| Crystal | Space group | System | Method | Remark | DOS within ~0.4 eV of EF [states/eV per atom] |
|---|---|---|---|---|---|
| orthorhombic WMoSi4 | Cmmm, no. 65 | neutral Si_Mo center, 48-atom host supercell | LDA | - | 0.252 |
| AlInGa2N2As2 | Pmm2 | Hg substituting for Ga (site 1 of 4), 25% Hg | PBE+D3 | - | 0.198 |
| Zr2NbMoC4 | P-1 | - | PBE | - | 0.358 |
| gamma-CuTi-type ZrAg | - | - | WC | - | 0.565 |
| tetragonal FeS | P4/nmm, no. 129 | - | vdW-DF-cx | - | 0.588 |
| Hf2CO | R-3m | neutral O vacancy, 28-atom cell | PBEsol | - | 0.295 |
| TaSnSe4 | P-3m1 | - | LDA | - | 0.325 |
| CoRhAl6 | P-6m2 | - | PBEsol | - | 0.234 |
| PdTa2S3Se3 | - | 2D sheet | PBEsol | - | 0.184 |
| rhombohedral Ti4CN3 | R-3m, no. 166 | neutral C_N center (site 2 of 2), 32-atom host supercell | PBEsol | - | 0.344 |
| Ti4Si3Ge | P2/m | - | r²SCAN | - | 0.515 |
| α-Ta2C | P-3m1 | P substituting for C, 1 in 9 | LDA | - | 0.333 |
| trigonal Ga6N5As | P3m1, no. 156 | - | PBEsol | doubtful: the average over energy may be far from the value at the Fermi level itself, and can even change the other way | 0.126 |
| monoclinic TaMo3N4 | C2/m, no. 12 | W_Mo center (site 1 of 2), doped with 16.7% tungsten | optB86b-vdW | - | 0.424 |
| NaZnH3 | Pm-3m | - | SCAN | - | 0.052 |
| rhombohedral PbRe2O6 | R-3m, no. 166 | Bi_Re center, on 1 of 6 sublattice sites | PBE | - | 0.347 |